| Crystal | Case | Method | d(O_ads–Rh_surf), shortest [angstrom] | d(C_ads–Rh_surf), shortest [angstrom] | Longest intra-adsorbate O-C bond length [angstrom] | Maximum C-C bond length within the adsorbate [angstrom] | Longest intra-adsorbate C-F bond length [angstrom] |
|---|---|---|---|---|---|---|---|
| Hhfac adsorbed on Rh(100) | Hhfac: hexafluoroacetylacetone (enol) | rev-vdW-DF2 | 2.08 | 2.07 | 1.42 | 1.53 | 1.36 |